formula	symmetry	case	functional	remark	result
wurtzite zinc oxide	#186	F–Ag complex (FO–AgZn), charge +1, spin 1/2, about Cs symmetry, nucleus: F with 3 Zn at 2.08 to 2.11 Å, part of the defect, 2.58 Å from the atom with the most spin	hybrid DFT (HSE06)	-	site spin magnetisation (Voronoi-cell integration) -0.002 electrons
amorphous In-Zn oxide (In:Zn = 5:1)	-	In atom (with a share of the trapped electrons; neighbours O at 2.06, 2.11, 2.20 and 2.21 Å; nearest metal Zn at 3.06 Å; 2.06 Å from the defect) at an O vacancy (charge 0; the missing O was bonded to 3 In and 1 Zn; nearest metals In at 2.1 Å, Zn at 2.1 Å, In at 2.1 Å, In at 2.4 Å and In at 3.8 Å)	DFT (r2SCAN)	not checked against measurements; a learned potential made the glass; it may ionize in a larger cell; with the core hole its sign may differ	initial-state chemical shift of the In 1s binding energy from its mean in the defect-free film 0.41 eV; initial-state ΔBE(In 1s) vs. the same atom without the defect 0.49 eV
vanadium nitride	#187	Au-for-vanadium substitution (Au_V)	DFT (r2SCAN)	not checked against measurements	Au impurity formation energy, referenced to bulk Au and bulk V 7.82 eV
exchange reaction PtHCl(CO)2(g) + BH3(g) → PtH2(CO)2(g) + BH2Cl(g)	-	-	ωB97M-V//ωB97X-D3(BJ)	not checked against measurements	298 K reaction enthalpy -57.2 kJ/mol; Gibbs free energy of reaction at 100 °C and 1 bar -61.7 kJ/mol; Gibbs free energy of reaction at 200 °C and 1 bar -63.2 kJ/mol; Gibbs free energy of reaction at 300 °C and 1 bar -64.7 kJ/mol; Gibbs free energy of reaction at 400 °C and 1 bar -66.3 kJ/mol
α-cristobalite SiO2(101) with a single-silanol density of 4.9 nm⁻²	-	band of the Si-O stretch of OH bonded to Si (mixed with the motion of the slab's own bonds; the lower in wavenumber of 2 such; one mode per cell) at the reacting site after the step O-H* + SiH3(NiPr2) → O-SiH3* + HNiPr2, computational cell 1.6 nm² in area	DFT-PBEsol	not checked against measurements; another conformer than in r2SCAN+rVV10; the product may have lower forms	IIR per cell (E ⊥ surface) 23 km/mol
Al–As bond scission in Al(OH)2(H2O)-AsH2, a molecular model of AlAs, via acidic hydrolysis with H3O⁺ in water	-	explicit solvation by 3 extra waters, 1 molar etchant, hydrolytic mechanism	r2SCAN-D4/SMD//B3LYP-D4	this method missed its lab check; the change with temperature is unreliable; the metal has fewer neighbors than in many solids, so may react far more easily than its film; the metal may hold too few waters; ωB97M-V's barriers on metals are below measured ones	base-10 logarithm of the per-bond Eyring rate in s⁻¹ at 80 °C and an etchant concentration of 1 mol L⁻¹ 5.9; base-10 logarithm of the per-bond Eyring rate in s⁻¹ at 160 °C and an etchant concentration of 1 mol L⁻¹ 6.2
the gas-phase protolysis GeClI3 + HI → GeI4 + HCl	-	-	transition-state theory with Eckart tunneling on PW6B95-D3(BJ)//ωB97X-D3(BJ)	the same calculation in ωB97M-V missed its lab check on rates	log₁₀ of the rate coefficient in cm³ molecule⁻¹ s⁻¹ at 100 °C in the high-pressure limit -31.9; log₁₀ of the rate coefficient in cm³ molecule⁻¹ s⁻¹ at 200 °C in the high-pressure limit -28.0; log₁₀ of the rate coefficient in cm³ molecule⁻¹ s⁻¹ at 300 °C in the high-pressure limit -25.4; log₁₀ of the rate coefficient in cm³ molecule⁻¹ s⁻¹ at 400 °C in the high-pressure limit -23.6
hafnium nitride	#225	interstitial Cl diffusion, resting state: Cl_N + kicked-out N	r2SCAN+rVV10 on rescaled r2SCAN geometries	not checked against measurements; the small cell strains the interstitial, raising its energy; the small cell strains the saddle, raising its energy	migration energy for three-dimensional diffusion excluding zero-point energy 2.07 eV; activation energy for three-dimensional migration including r2SCAN zero-point energy 2.06 eV
Zn substituting for Al at the Σ5 (310)[001] symmetric tilt grain boundary in θ-CuAl2	-	1.1 solute atoms per nm²	DFT (r2SCAN)	not checked against measurements; may include another fault beside the boundary	lowest segregation energy relative to the same kind of site in bulk CuAl2 (negative if bound) -0.23 eV
amorphous In-Ga mixed oxide with a molar In-to-Ga ratio of 1:1	-	O atom (bonded to 1 In and 2 Ga; 2.89 Å from the defect) at interstitial H (charge -1; as a hydroxyl; nearest metals In at 2.4 Å, Ga at 2.4 Å, Ga at 2.5 Å, Ga at 2.8 Å and Ga at 3.1 Å)	DFT (r2SCAN)	not checked against measurements; a learned potential made the glass; it may ionize in a larger cell; metals trap two of the electrons, and in HSE06 such forms are almost never as stable as charge +1; without the cell's charged background, about 0.2 eV higher per unit of positive charge; with the core hole its sign may differ	initial-state chemical shift of the O 1s binding energy from its mean in the defect-free film -0.01 eV; initial-state ΔBE(O 1s) vs. the same atom without the defect -0.02 eV
4H-silicon carbide	-	Cl–C complex (ClC–CSi), hexagonal C site plus cubic (k) Si site, M(q = +1) = 0 μ_B, M(q = 0) = 1 μ_B	DFT (r2SCAN)	depends on the cell's size; from an extrapolated curve; such barriers missed their lab check, and real ones can be far lower	classical activation energy for electron capture at charge +1, from the CC diagram 0.01 eV; Marcus activation energy for electron capture by the defect in charge state +1 0.01 eV; Marcus-theory energy barrier to hole capture, initial charge 0 0.92 eV
rhodium	#225	Ti_Rh + H_i defect complex, separated by 4.27 Å, 1 host atom adjacent to both, 6 Rh around H, 108-site supercell	DFT (r2SCAN)	not checked against measurements	E_bind (> 0 attractive, < 0 repulsive) 0.019 eV
solid C10H24Cl2GeN6 (SMILES CN(C)C(=[N][Ge]([Cl])([Cl])[N]=C(N(C)C)N(C)C)N(C)C)	-	molecular crystal, SG P21/c, 4 f.u./primitive cell	rev-vdW-DF2	this method missed its lab check on differences between like compounds; melting and decomposition are ignored; this functional's sublimation energies depend on the pseudopotentials	log10 VP (Pa, 25 °C) -6.1; log10 VP (Pa, 125 °C) -0.1; log10 VP (Pa, 175 °C) 1.9; log10 VP (Pa, 225 °C) 3.5; T_subl at p_sat = 1 Torr 455 K
GaSb (F-43m) with Ge on 1.56% of the Sb sites (2.7×10²⁰ cm⁻³)	-	periodic array of neutral dopants, at the undoped r2SCAN+rVV10 lattice, no spin-orbit coupling	LAK on r2SCAN geometries	the same calculation in HSE06 missed its lab check	calculated carrier-induced bandgap shift at matched hole density (undoped host, uniform neutralising background) -0.003 eV; increase in the optical gap ΔEg,opt (undoped host, equal hole density in jellium) 0.317 eV; hole effective mass from the plasma frequency (undoped host in jellium, same p) 0.311 m₀; unscreened plasma energy of the undoped host at the same hole concentration with a jellium background 1.10 eV
intergranular diffusion of Zn along the Σ9 (114)[1-10] symmetric tilt boundary in bcc Mo	-	-	RPBE	the same calculation in r2SCAN missed its lab check	ΔE for moving the solute from its most stable bulk Mo site to the segregation site (negative = downhill) -0.56 eV
the gas-phase protolysis Ni(dmap)2 + CH3OH → Ni(CH3O)(dmap) + Hdmap	-	Hdmap: 1-dimethylamino-2-propanol, dmap: 1-dimethylamino-2-propoxide	r2SCAN-D4//ωB97X-D3(BJ) (ωB97X-V for some structures)	the same calculation in ωB97M-V missed its lab check on activation energies; the saddle lies below the separated products; spin-contaminated	enthalpy barrier at 298 K with respect to the free reactants on the singlet potential energy surface 17.2 kJ/mol
isolated Y adatom on clean β-Mo2N(001)	-	-	rev-vdW-DF2	-	d_min(adatom–N) at the lowest-energy adsorption site 2.17 angstrom; adatom z coordinate at its ground-state site, with the clean surface's topmost atom at z = 0 1.90 angstrom; Bader charge at the most stable site 1.08 e; magnitude of the adatom's Hirshfeld magnetic moment (spin only) at the lowest-energy site 0.00 Bohr magnetons
rupture of the boron–oxygen bond of B(OH)2–OSi(OH)3, a molecular model of borosilicate glass, through H3O⁺-mediated acid hydrolysis in water	-	4 extra explicit H2O, [etchant] = 1 M, associative alternative to the lowest pathway found	ωB97M-V/SMD//B3LYP-D4	this method missed its lab check; probably too high, as the hydronium must stay beside the bond	Gibbs free energy of activation ΔG‡ at 25 °C for the greatest climb from the reactants or any previously reached minimum 69.0 kJ/mol
elementary step AlI3* → AlI2* + I* on the Al/Sc-terminated Al3Sc(111) surface precovered by 2.5 acac nm⁻²	-	2.03 nm² cell, acac: acetylacetonate	r2SCAN+rVV10//rev-vdW-DF2	the same calculation in rev-vdW-DF2 missed its lab check on clean surfaces' barriers; the layer rearranges into a higher form than its reference, and a lower one may exist; an adsorbed state may be short-lived	activation energy from the adsorbed reactant 0.04 eV
alpha-gallium nitride	-	Cd-for-Ga substitution (CdGa), charge 0, spin 1/2, about Cs symmetry, nucleus: Ga with 4 N at 1.93 to 1.94 Å, 1.94 Å from the atom with the most spin, mean of 2 alike	r2SCAN on HSE06 geometries	-	⁶⁹Ga quadrupole coupling constant 8.74 MHz; site spin magnetisation (Voronoi-cell integration) -0.004 electrons
Si(OH)3-Si(SiH3)(GeH3)2 as a SiGe cluster model, Si-Si bond oxidized by HO2⁻(aq)	-	3 extra explicit H2O, [etchant] = 1 M, multistep oxidation pathway	PBE0-D3(BJ)/SMD//B3LYP-D4	this method missed its lab check	Gibbs free energy of activation ΔG‡ at 25 °C for the greatest climb from the reactants or any previously reached minimum 45.6 kJ/mol; base-10 logarithm of the per-bond Eyring rate in s⁻¹ at 25 °C and an etchant concentration of 1 mol L⁻¹ 4.8
one Pb atom on free-standing monolayer h-BN with a six-atom hole (one ring)	-	where it lands, in a periodic sheet of 66 atoms	HSE06+rVV10 on r2SCAN+rVV10 geometries	-	highest occupied level relative to vacuum on the atom side -5.58 eV; LUMO energy referenced to vacuum at the atom-bearing face -3.18 eV
InAl3As4	P-43m	P on In's site, an ordered alloy, with the pure elements as reservoirs	r2SCAN with HSE06 band edges	not checked against measurements	defect formation energy at mid-gap 2.54 eV; favoured charge state with the Fermi energy at the middle of the band gap 1 e
amorphous Ga2O3	-	O atom (bonded to 3 Ga; 3.37 Å from the defect) at interstitial H (charge -1; as a hydroxyl; nearest metals Ga at 2.5 Å, Ga at 2.6 Å, Ga at 2.9 Å, Ga at 3.2 Å and Ga at 3.2 Å)	DFT (r2SCAN)	such values missed their lab check; a learned potential made the glass; it may ionize in a larger cell; metals trap two of the electrons	electric quadrupole coupling constant C_Q of the O-17 nucleus 5.65 MHz; asymmetry ηQ of the quadrupole coupling tensor 0.34
Zn2SnO4 (P4122) with 12.5% of the Sn sites occupied by Ce (1.5×10²¹ cm⁻³)	-	neutral dopants in a periodic supercell, undoped r2SCAN lattice parameters, without SOC	HSE06 on r2SCAN geometries	not checked against measurements	mean energy of the Ce f level in the conduction band (above the valence band edge) 4.29 eV; bottom of the Ce f level in the conduction band (above the valence band edge) 4.04 eV; top of the Ce f level in the conduction band (above the valence band edge) 4.50 eV; filling of the Ce f level in the conduction band 0.0 %; share on Ce of the Ce f level in the conduction band 95 %
amorphous InGaZnO_x (In/Ga/Zn molar ratio 3/2/1)	-	O atom (neighbours In at 2.04 Å (which has 5 O), In at 2.07 Å (5 O), In at 2.28 Å (7 O); 3.88 Å from the defect) at an O vacancy with one H 2.9 Å away (charge -1; as H on metal; the missing O was bonded to 1 In, 1 Ga and 2 Zn; the metals nearest to the vacant site are Ga at 1.7 Å, In at 1.9 Å, Zn at 2.2 Å, Zn at 2.3 Å and In at 3.6 Å)	HSE06 on r2SCAN geometries	such values missed their lab check; a learned potential made the glass; it may ionize in a larger cell; metals trap two of the electrons, and in HSE06 such forms are almost never as stable as charge +1	electric quadrupole coupling constant C_Q of the O-17 nucleus 6.08 MHz; asymmetry ηQ of the quadrupole coupling tensor 0.45
amorphous InGaZnO_x (In/Ga/Zn molar ratio 2/1/1)	-	O atom (bonded to 2 In, 1 Ga and 1 Zn; 3.83 Å from the defect) at an O vacancy (charge 0; the missing O was bonded to 3 In and 1 Zn; nearest metals In at 1.8 Å, Zn at 2.1 Å, In at 2.3 Å, In at 2.3 Å and Ga at 3.3 Å)	LAK on r2SCAN geometries	such values missed their lab check; a learned potential made the glass	electric quadrupole coupling constant C_Q of the O-17 nucleus -2.62 MHz
hybrid organosilica glass (SiCOH) with CH2 substituted for one in four bridging oxygens (simulation cell Si32C16O48H32)	-	reaction Si-C + HBr → Si-Br + H-C of one molecule with one Si-C bond, transition structure for one typical scissile bond (originally 1.84 Å), attack at Si bearing 3 O and 1 C, leaving-group C attached to 2 H and 2 Si at 110°, 110° and 110° to the intact bond	r2SCAN+rVV10	the glass is a bond-switching model	QTAIM charge of the attacked Si center 3.13 e; Bader charge on the leaving C atom -0.82 e; q_Bader(Br of the molecule) -0.70 e; Bader charge on the transferred H atom -0.09 e
cubic zinc-blende GaN with 37.5% of the cations substituted by Zn and 12.5% by Mo	-	zero stress, one Ga24Zn18Mo6N48 special quasirandom structure (SQS)	DFT-PBEsol	not checked against measurements	unit-cell dimension a 4.560 angstrom
SiH3(NMe2) adsorbed on fluorinated MgO(111), with 13.1 bridging F per nm²	-	molecular adsorbate, areal density 1.09 nm⁻²	r2SCAN+rVV10	-	net charge of the adsorbed species by Bader partitioning 0.03 e; ΔE_vac on adsorption -0.11 eV
amorphous InGaZnO4 (a-InGaZnO4)	-	O atom (bonded to 3 In and 1 Zn; 4.00 Å from the defect) at an O vacancy with one H 4.0 Å away (charge -1; as H on metal; the missing O was bonded to 1 In, 1 Ga and 1 Zn; the metals nearest to the vacant site are Ga at 1.4 Å, In at 1.7 Å, Zn at 2.2 Å, Zn at 3.3 Å and In at 3.5 Å)	HSE06 on r2SCAN geometries	such values missed their lab check; a learned potential made the glass; metals trap two of the electrons, and in HSE06 such forms are almost never as stable as charge +1	electric quadrupole coupling constant C_Q of the O-17 nucleus 2.52 MHz
diamond cubic silicon	-	Si–B complex (Si_i–B_Si), spin magnetic moments of 1 and 0 μB in charge states 0 and -1, respectively	DFT (r2SCAN)	one charge is never the lowest (negative U); from an extrapolated curve; such barriers missed their lab check, and real ones can be far lower	classical barrier for hole capture at charge state -1 (configuration-coordinate diagram) 0.18 eV